Simulation summary

Task: estimate the r2SCAN+rVV10 result for the clean Al(100) surface after uptake of 12.6 O atoms/nm² (lateral cell area of 1.27 nm²) (remark: a rebuilt layer, which a real surface needn't reach; from a provisional projection).
Answer: back-bond strength as mean ICOHP before modification, Al–Al bonds that stay intact at surface Al bonding to 2 added O -1.82 eV and final-state average ICOHP of the unbroken back bonds to Al of surface Al atoms having 2 added O neighbors -1.41 eV

Q: What does r2SCAN+rVV10 give for initially bare a-Al2O3 with 0.9 HF adsorbed per nm² (lateral cell area of 1.11 nm²) (remark: a rebuilt layer, which a real surface needn't reach; from a provisional projection; one patch of a glass that a learned potential made)?
A: The ICOHP_avg,before of retained O–Al back bonds for surface O that ends up bonded to 1 added H is -7.38 eV and the average O-Al back-bond ICOHP after surface modification (unbroken bonds, surface O with 1 added H) is -5.23 eV.

Q: What does r2SCAN+rVV10 give for initially clean RuAl(110) after adsorption of 4.0 N atoms per nm² (lateral cell area of 1.00 nm²) (remark: from a provisional projection; r2SCAN+rVV10's magnetism here may be an artefact)?
A: The ICOHP_avg,before of retained Ru–Al back bonds for surface Ru that ends up bonded to 1 added N is -1.94 eV and the average Ru-Al back-bond ICOHP after surface modification (unbroken bonds, surface Ru with 1 added N) is -1.70 eV.